First-principles data

Formula	Symmetry	Case	Theory	Result
tetragonal Ruddlesden–Popper La4Ni3O10	-	(101) face, O-terminated, with NiO, O and La beneath and, on the other side, NiO-terminated, with O, NiO, O and La beneath	r2SCAN	mean surface excess energy per unit area 1.38 J m-2; mean tensile surface stress averaged over in-plane directions 1.6 N/m
La6P2Te3S	C2/m	(100) surface, ending in La over TeS and, on the other side, ending in La over PTe, La, La and PTe	r2SCAN+rVV10	mean surface excess energy per unit area 0.71 J m-2; mean tensile surface stress averaged over in-plane directions 1.0 N/m
AuBa2CuSb2	P-6m2, hexagonal	(0001) face, terminated by a half-occupied layer of Ba, with AuSb beneath and, on the other side, terminated by a half-occupied layer of Ba, with CuSb beneath	r2SCAN+rVV10	mean surface excess energy per unit area 0.95 J m-2; mean tensile surface stress averaged over in-plane directions 0.2 N/m
Al8Fe4Y	I4/mmm, tetragonal	(101) face, YFe2Al2-terminated, with Al beneath and, on the other side, Al-terminated, with Al and Fe2Al2 beneath	r2SCAN	mean surface excess energy per unit area 1.85 J m-2; mean tensile surface stress averaged over in-plane directions 0.6 N/m
Bi2EuS4	Pnma, orthorhombic	(101) face, Bi-terminated, with S and 2 S beneath and, on the other side, S-terminated, with Eu beneath	r2SCAN	mean surface excess energy per unit area 0.47 J m-2; mean tensile surface stress averaged over in-plane directions 0.3 N/m
AlSi3Sr2Zn4	P-4m2, tetragonal	(100) face, SrZn2AlSi-terminated, with SrZn2Si2 beneath and, on the other side, SrZn2Si2-terminated, with SrZn2AlSi beneath	r2SCAN	mean surface excess energy per unit area 0.91 J m-2; mean tensile surface stress averaged over in-plane directions 1.5 N/m
Ba5Sn3	I4/mcm, tetragonal	(112) face, terminated by 2 Ba, with Ba beneath and, on the other side, Ba-terminated, with 2 Ba beneath	r2SCAN	mean surface excess energy per unit area 0.49 J m-2; mean tensile surface stress averaged over in-plane directions 0.6 N/m
GaMoTaTi	P4mm, tetragonal	(101) face, terminated by a half-occupied layer of Mo, with Ti beneath and, on the other side, terminated by a half-occupied layer of Mo, with Ta beneath	r2SCAN	mean surface excess energy per unit area 2.59 J m-2; mean tensile surface stress averaged over in-plane directions 1.7 N/m
AlCa2P3Pt7	I-4m2, tetragonal	(101) face, terminated by a half-occupied layer of Ca, with Pt beneath and, on the other side, terminated by a half-occupied layer of Ca, with Pt, Al, Pt, Ca and P beneath	r2SCAN	mean surface excess energy per unit area 1.36 J m-2; mean tensile surface stress averaged over in-plane directions 1.3 N/m
D022 Al3Hf	-	(001) face, HfAl-terminated, with 2 Al beneath and, on the other side, terminated by 2 Al, with HfAl beneath	r2SCAN	mean surface excess energy per unit area 1.94 J m-2; mean tensile surface stress averaged over in-plane directions 0.7 N/m
La2Rh6B	Fm-3m	(100) surface, ending in La2Rh2 over Rh4B and, on the other side, ending in Rh4B over La2Rh2	r2SCAN	mean surface excess energy per unit area 1.86 J m-2; mean tensile surface stress averaged over in-plane directions 2.0 N/m
AuEu2Ge3	Fmmm, orthorhombic	(001) face, terminated by 2 Eu, with AuGe beneath and, on the other side, AuGe-terminated, with 2 Ge beneath	r2SCAN	mean surface excess energy per unit area 1.05 J m-2; mean tensile surface stress averaged over in-plane directions 0.4 N/m
Ga3IrSc3Si2	P-62m, hexagonal	(0001) face, Sc3Ir-terminated, with Ga3Si2 beneath and, on the other side, Ga3Si2-terminated, with Sc3Ir beneath	r2SCAN	mean surface excess energy per unit area 2.08 J m-2; mean tensile surface stress averaged over in-plane directions 1.8 N/m
Al2S4Zn	I-4, tetragonal	(001) face, terminated by a half-occupied layer of Al, with 2 S beneath	r2SCAN	mean surface excess energy per unit area 0.94 J m-2; ESS − EV (filled surface states) 2.00 eV; mean tensile surface stress averaged over in-plane directions -0.9 N/m
C2SiV5	I4/mcm, tetragonal	(001) face, Si-terminated, with 2 V beneath and, on the other side, terminated by 2 V, with VC2 beneath	r2SCAN	mean surface excess energy per unit area 3.28 J m-2; mean tensile surface stress averaged over in-plane directions 1.8 N/m
keutschite (AgAsCu2S4)	-	(110) face, S-terminated, with 2 Cu beneath and, on the other side, AgAsS2-terminated, with S beneath	r2SCAN	mean surface excess energy per unit area 0.38 J m-2; mean tensile surface stress averaged over in-plane directions 0.8 N/m
perovskite HfS3Sr	-	(010) face, SrS-terminated, with S beneath and, on the other side, S-terminated, with Hf beneath	r2SCAN	mean surface excess energy per unit area 0.68 J m-2; ESS − EV (filled surface states) 0.67 eV; mean tensile surface stress averaged over in-plane directions 0.8 N/m
η-Ni3Ti	-	(10-10) face, TiNi-terminated, with 4 Ni beneath and, on the other side, terminated by 2 Ni, with Ti2Ni2 beneath	r2SCAN	mean surface excess energy per unit area 2.65 J m-2; mean tensile surface stress averaged over in-plane directions 2.2 N/m
LaAu2In2	I4/mmm	(101) surface, ending in La over In and, on the other side, ending in In over Au	r2SCAN	mean surface excess energy per unit area 0.99 J m-2; mean tensile surface stress averaged over in-plane directions 0.7 N/m
AgSb3Zr5	P63/mcm, hexagonal	(0001) face, Zr3Sb3-terminated, with Zr2Ag beneath and, on the other side, Zr2Ag-terminated, with Zr3Sb3 beneath	r2SCAN	mean surface excess energy per unit area 1.43 J m-2; mean tensile surface stress averaged over in-plane directions 1.8 N/m
C4Nb5Ta	C2/m, monoclinic	(001) face, Nb-terminated, with Nb and C beneath and, on the other side, Nb-terminated, with C beneath	r2SCAN	mean surface excess energy per unit area 2.87 J m-2; mean tensile surface stress averaged over in-plane directions 0.9 N/m
TaWIr6	P-6m2	(10-11) surface, ending in TaIr over 2 Ir and, on the other side, ending in WIr over 2 Ir	r2SCAN	mean surface excess energy per unit area 3.45 J m-2; mean tensile surface stress averaged over in-plane directions 3.6 N/m
B2Ir5Sc2Si	P4/mbm, tetragonal	(311) face, terminated by 2 Ir, with B beneath and, on the other side, B-terminated, with ScIr beneath	r2SCAN	mean surface excess energy per unit area 2.08 J m-2; mean tensile surface stress averaged over in-plane directions 3.1 N/m
B2CoMg2Rh5	P4/mbm, tetragonal	(100) face, Mg-terminated, with Rh beneath and, on the other side, B-terminated, with Rh beneath	r2SCAN	mean surface excess energy per unit area 2.15 J m-2; mean tensile surface stress averaged over in-plane directions 0.8 N/m